DFT results

With TASK on r2SCAN+rVV10 geometries, we obtain for an orthorhombic (Pca2_1) Hf₀.₅Zr₀.₅O₂(111) ferroelectric capacitor with Ru(0001) electrodes at zero bias (6 cation planes thick, ordered alloy, hcp Ru strained to fit the film, abrupt single-domain model, polarization counted from cubic fluorite, with 1 O added for each outermost cation at its top interface, polarized away from the top interface) (remark: not checked against measurements) an n-type Schottky barrier shift at the top interface with respect to the stoichiometric case of 0.98 eV.
With TASK on r2SCAN+rVV10 geometries, we obtain for an orthorhombic (Pca2_1) Hf₀.₅Zr₀.₅O₂(001) ferroelectric capacitor with Mo(110) electrodes at zero bias (t = 8 cation layers, cation-ordered, Mo (bcc) strained to lattice-match the film, abrupt monodomain model, P = 0 for cubic fluorite, upper interface with Y on every outermost cation site and 1/2 V_O per site, P up (toward the upper interface)) (remark: not checked against measurements) an n-type Schottky barrier shift at the top interface with respect to the stoichiometric case of -0.66 eV.